Computed values

Calculations on a two-dimensional crystal of cadmium chloride (CdCl2) [R-3m] (2-layer slab) with r2SCAN+D3(BJ) (remark: doubtful) yield a hole mass (harmonic mean over directions) of 1.162 m_e.

Calculations on ordered CsBr0.5I0.5 [P4/mmm] with PBE+SOC (remark: doubtful) yield a hole mass (harmonic mean over directions) of 1.119 m_e.

Calculations on 4H-PbI2 with PBE+D3(BJ) yield a hole mass (harmonic mean over directions) of 0.722 m_e.

With WC, we obtain for sodium gold silver oxide (Na6AuAgO4) [Cmmm] a hole mass (harmonic mean over directions) of 4.029 m_e.

Calculations on PbHg2Zn3Se6 [Cm] with rev-vdW-DF2 (remark: doubtful) yield a hole mass (harmonic mean over directions) of 0.584 m_e.

With PBE+D3(BJ), we obtain for La2OSe2 [P21/c] a hole mass (harmonic mean over directions) of 0.751 m_e.

With PBE, we obtain for GeSiN2O [Cc] (remark: doubtful) a hole mass (harmonic mean over directions) of 4.873 m_e.

With LDA, we obtain for Mg2ZnHgSTe3 [Pmm2] a hole mass (harmonic mean over directions) of 0.517 m_e, a shear modulus (Hill average) of 14.31 GPa, a Young's modulus (Hill average) of 39.03 GPa, a highest zone-centre vibration of the computed cell of 343.1 cm⁻¹, an energy of mixing from Mg2Hg2STe3 and Mg2Zn2STe3 in the Pmm2 structure of -2.301 meV/atom and a Poisson's ratio (Hill average) of 0.364.

Calculations on ordered Mg0.5Zn0.5Al4HfN6 [Cm] with PBEsol yield a hole mass (harmonic mean over directions) of 1.432 m_e.

Calculations on matlockite-type BiOI with GLLB-SC (remark: doubtful) yield a hole mass (harmonic mean over directions) of 0.650 m_e.

Calculations on ordered Cs0.5Li0.5Br0.25Cl0.75 [P-4m2] with PBEsol (remark: doubtful) yield a hole mass (harmonic mean over directions) of 0.949 m_e.

Calculations on SiCO4 [C2221] with PBEsol yield a hole mass (harmonic mean over directions) of 1.918 m_e, a shear modulus (Hill average) of 63.10 GPa and a Young's modulus (Hill average) of 135.3 GPa.

Calculations on GeSiS3O [P1] with PBE yield a hole mass (harmonic mean over directions) of 1.428 m_e and an energy of mixing from GeSiO4 and GeSiS4 in the I-4 structure of 45.80 meV/atom.

Calculations on ordered YAl0.5Ga0.5O3 [R-3] with revPBE yield a hole mass (harmonic mean over directions) of 1.093 m_e.

Calculations on cadmium scandium indium selenide (CdScInSe4) [P222] with LDA (remark: doubtful) yield a hole mass (harmonic mean over directions) of 1.011 m_e.

Calculations on Y4O4TeSe [Cmmm] with PBE yield a hole mass (harmonic mean over directions) of 0.478 m_e.

With r2SCAN, we obtain for Ga4Al2AsP5 [P1] a hole mass (harmonic mean over directions) of 0.323 m_e and an energy of mixing from Ga2AlP3 and Ga2AlAs3 in the Cc structure of 4.818 meV/atom.

Calculations on Li2SiGeO5 [Cc] with AM05 (remark: doubtful) yield a hole mass (harmonic mean over directions) of 3.555 m_e.

With PBEsol, we obtain for rubidium potassium selenide (RbKSe3) [Cm] a hole mass (harmonic mean over directions) of 1.190 m_e.

With rev-vdW-DF2, we obtain for Ga2AsBr [Pmn21] a hole mass (harmonic mean over directions) of 1.111 m_e and a highest zone-centre vibration of the computed cell of 284.6 cm⁻¹.

Calculations on Li2ZrSiO5 [P4/nmm] with PBEsol yield a hole mass (harmonic mean over directions) of 1.513 m_e.

Calculations on titanium tin oxide (Ti2SnO6) [C222] with WC (remark: doubtful) yield a hole mass (harmonic mean over directions) of 2.671 m_e.

With PBE+D3(BJ), we obtain for a sheet of PbHgTe2 [R3m] (2 layers) a hole mass (harmonic mean over directions) of 0.504 m_e.

With PBE, we obtain for ordered Ge0.25Si0.75O2 [C2] a hole mass (harmonic mean over directions) of 2.237 m_e.